Calculated properties

2H-molybdenum diselenide, Cd dopant on a Mo site (Cd_Mo) | r2SCAN+rVV10 | Bader charge of the Cd atom in charge state +1 0.74 e
PbZrO3 (space group Pbam), Cd on Zr's site | DFT-r2SCAN (remark: this charge state isn't settled) | Bader charge of the Cd atom in charge state 0 1.32 e | Bader charge of the Cd atom in charge state -2 1.31 e